Calculated properties

When a neutral vacant indium site (site 5 of 5) in In5Al3P8 (space group R3m, No. 160) (supercell size: 48 atoms) is calculated with PBE+D3(BJ) (remark: doubtful: the moment doesn't fit the electron count, so bands are partly filled on this k-mesh), the total magnetization of the cell is 1.192 μ_B and the largest on-site spin moment is 0.281 μ_B.
When a neutral vacant silicon site in willemite-II silicon nitride (supercell size: 28 atoms) is calculated with PBE, the total magnetization of the cell is 4 μ_B.
We ran PBE on a neutral vacant lanthanum site in LAO (space group I4/mcm, No. 140) (supercell size: 40 atoms) (remark: doubtful: the moment doesn't fit the electron count, so bands are partly filled on this k-mesh) and found that its total magnetization of the cell is 1.235 μ_B and its largest on-site spin moment is 0.060 μ_B.
When silicon-site indium in TiSiC2 (space group R3m, No. 160) (1 out of 7) is calculated with r2SCAN (remark: doubtful), the total magnetization of the cell is 1 μ_B.
We ran r2SCAN on Mn substituting for Sn (site 3 of 4) in SnGe (space group P3m1) (1 in 16) (remark: doubtful: the moment doesn't fit the electron count, so bands are partly filled on this k-mesh) and found that its total magnetization of the cell is 4.555 μ_B and its largest on-site spin moment is 4.030 μ_B.
We ran PBEsol on oxygen-site nitrogen (site 16 of 16) in Ba3SrMo4O16 (space group P1, No. 1) (1 out of 32) and found that its total magnetization of the cell is 1 μ_B and its largest on-site spin moment is 0.489 μ_B.
We ran PBEsol on Si substituting for B in calcite-type FeBO3 (space group R-3c) (12.5% Si) (remark: not the ground state) and found that its total magnetization of the cell is 38.91 μ_B and its largest on-site spin moment is 3.781 μ_B.
We ran PBE on oxygen-site nitrogen (3-fold site) in InAlO3 (space group Imma, No. 74) (16.7% N substitution) and found that its total magnetization of the cell is 1 μ_B and its largest on-site spin moment is 0.626 μ_B.
When a neutral O vacancy (site 2 of 4) in BaSrTi2O6 (space group P4mm) (30-atom cell) is calculated with PBE (remark: doubtful: the moment doesn't fit the electron count, so bands are partly filled on this k-mesh), the total magnetization of the cell is 1.136 μ_B and the largest on-site spin moment is 0.137 μ_B.
We ran PBE on N substituting for O (site 4 of 10) in LaYGeO5 (space group Pc) (1 in 20) and found that its total magnetization of the cell is 1 μ_B and its largest on-site spin moment is 0.536 μ_B.
We ran PW91 on nitrogen-site carbon (site 4 of 6) in InAl5N6 (space group P3m1, No. 156) (16.7% C substitution) (remark: doubtful) and found that its total magnetization of the cell is 0.210 μ_B and its largest on-site spin moment is 0.068 μ_B.
We ran r2SCAN on sodium-site calcium in sodium ferrite (space group C2/m, No. 12) (1 out of 8) (remark: doubtful: the moment doesn't fit the electron count, so bands are partly filled on this k-mesh) and found that its total magnetization of the cell is 0.663 μ_B and its largest on-site spin moment is 4.056 μ_B.
When a neutral N vacancy (site 8 of 8) in GeSi5N8 (space group Pm) (28-atom cell) is calculated with RPBE+D3 (remark: doubtful), the total magnetization of the cell is 0.499 μ_B and the largest on-site spin moment is 0.098 μ_B.
When tin-site antimony in TiSnO4 (space group I-4m2, No. 119) (1 out of 5) is calculated with LDA (remark: doubtful), the total magnetization of the cell is 0.360 μ_B and the largest on-site spin moment is 0.065 μ_B.
When Zn substituting for Na (next to 6 Li, 1 Se and 3 Te) in Na2Li2TeSe (space group R3m) (12.5% Zn) is calculated with PBE0 (remark: doubtful), the total magnetization of the cell is 0.000 μ_B and the largest on-site spin moment is 0.000 μ_B.
We ran PBE+D3(BJ) on Sb substituting for Se in Bi2O2Se (space group I4/mmm) (1 in 5) (remark: doubtful) and found that its total magnetization of the cell is 0.962 μ_B and its largest on-site spin moment is 0.171 μ_B.
We ran WC on gallium-site cadmium in GaAl3O6 (space group R3, No. 146) (1 out of 4) and found that its total magnetization of the cell is 1 μ_B and its largest on-site spin moment is 0.102 μ_B.
We ran PBEsol on aluminum-site germanium (site 3 of 6) in Al2PAs (space group P3m1, No. 156) (1 out of 24) (remark: doubtful: the moment doesn't fit the electron count, so bands are partly filled on this k-mesh) and found that its total magnetization of the cell is 0.556 μ_B and its largest on-site spin moment is 0.067 μ_B.
We ran SCAN on a neutral Sn vacancy in SnSi5 (space group P3m1) (24-atom cell) (remark: doubtful) and found that its total magnetization of the cell is 0.402 μ_B and its largest on-site spin moment is 0.036 μ_B.
We ran PBEsol on chlorine-site tellurium (9-fold site) in BaSrF2ClI (space group Pm, No. 6) (25% Te substitution) and found that its total magnetization of the cell is 1 μ_B and its largest on-site spin moment is 0.520 μ_B.
We ran LDA on a neutral vacant aluminum site (site 2 of 3) in GaAl3B2N6 (space group Cm, No. 8) (supercell size: 36 atoms) (remark: doubtful: the moment doesn't fit the electron count, so bands are partly filled on this k-mesh) and found that its total magnetization of the cell is 2.57 μ_B and its largest on-site spin moment is 0.667 μ_B.
We ran PBEsol on a neutral nitrogen interstitial in Na3BN2 (space group P21/c, No. 14) (supercell size: 24 atoms) and found that its total magnetization of the cell is 1 μ_B and its largest on-site spin moment is 0.332 μ_B.
We ran PBEsol on cadmium-site gold in CdMgCl4 (space group I-4, No. 82) (1 out of 5) and found that its total magnetization of the cell is 1 μ_B and its largest on-site spin moment is 0.415 μ_B.
We ran PW91 on indium-site cadmium (site 1 of 2) in InGa2N3 (space group Cm, No. 8) (1 out of 4) (remark: doubtful) and found that its total magnetization of the cell is 0.080 μ_B and its largest on-site spin moment is 0.025 μ_B.
We ran PBE on arsenic-site selenium in wurtzite boron arsenide (space group P63mc, No. 186) (1-in-18 doping, with -2% equibiaxial strain parallel to (0001)) (remark: doubtful) and found that its total magnetization of the cell is 0.143 μ_B and its largest on-site spin moment is 0.004 μ_B.
When Fe substituting for Co in ZrCoBi (space group F-43m) (12.5% Fe) is calculated with PBEsol, the total magnetization of the cell is 0.995 μ_B and the largest on-site spin moment is 0.846 μ_B.
We ran PBEsol on titanium-site gallium in Ti3Si3N8 (space group P-6, No. 174) (1 out of 6) (remark: doubtful: the moment doesn't fit the electron count, so bands are partly filled on this k-mesh) and found that its total magnetization of the cell is 0.845 μ_B and its largest on-site spin moment is 0.134 μ_B.
When hafnium-site bismuth in Sr2HfTiO6 (space group I4/m, No. 87) (1 out of 4) is calculated with PBEsol (remark: doubtful), the total magnetization of the cell is 0.107 μ_B and the largest on-site spin moment is 0.013 μ_B.
We ran PBE on germanium-site aluminum (site 3 of 3) in Ge3Si3N8 (space group Pm, No. 6) (16.7% Al substitution) (remark: doubtful: the moment doesn't fit the electron count, so bands are partly filled on this k-mesh) and found that its total magnetization of the cell is 0.749 μ_B and its largest on-site spin moment is 0.160 μ_B.
We ran HSEsol on arsenic-site tellurium in icosahedral boron arsenide (B6As) (1 out of 4) (remark: doubtful) and found that its total magnetization of the cell is 0.000 μ_B and its largest on-site spin moment is 0.000 μ_B.
When zinc-site copper in a sheet of MgZnCl4 (25% Cu substitution) is calculated with RPBE+U, the total magnetization of the cell is 1 μ_B and the largest on-site spin moment is 0.675 μ_B.
When cadmium-site aluminum in Mg2CdZnTe4 (space group P3m1, No. 156) (1 out of 4) is calculated with rev-vdW-DF2 (remark: doubtful), the total magnetization of the cell is 0.233 μ_B and the largest on-site spin moment is 0.022 μ_B.